## lithium tantalum niobium oxide (LiTaNb2O8) (P-1)
DFT (r2SCAN) results
highest zone-centre vibration of the computed cell: 910.5 cm⁻¹
energy of mixing from LiNb3O8 and LiTa3O8 in the P21/c structure: -0.134 meV/atom

## scandium aluminum nitride (Sc5AlN6) (Pmmm), neutral vacant Sc site (Va_Sc) (site 1 of 3), 48-atom cell
DFT (PBEsol) results
calculated widest gap near the Fermi level: 0.412 eV
calculated gap between filled and empty levels: 0.000 eV

## cobalt palladium phosphide (CoPdP) (P4/nmm), (100) surface plane, 3.6 Å film
hybrid DFT (HSE06) results
remark: doubtful: it includes the strain energy of another functional's geometry
surface energy: 1.78 J/m2

## InSbSSe2 (P3m1)
rVV10 results
remark: without LO-TO splitting
top optical phonon: 207 cm-1

## titanium phosphide (Ti4P3) (I-43d)
hybrid DFT (HSE06) results
density of states within about 0.4 eV of the Fermi level: 0.504 states/eV per atom

## MoIr2Al8 intermetallic (Immm), neutral vacant Mo site (Va_Mo), 44-atom cell
DFT (PBEsol) results
density of states within about 0.4 eV of the Fermi level: 0.233 states/eV per atom

## Si2GeSn(110) slab (Fmm2), 13.0 Å film, hydrogen-capped
DFT (r2SCAN) results
ionization energy: 4.54 eV

## InAl2P2As(100) slab (I-4m2), 8.0 Å film
hybrid DFT (HSE06) results
calculated smallest direct gap: 2.431 eV